Calculated properties

K2NiF4-type distrontium ruthenate, scandium atom occupying a strontium lattice site ($\mathrm{Sc_{Sr}}$), 1 in 10 by MACE-MPA-0 (machine-learned potential) -> substitution energy -0.64 eV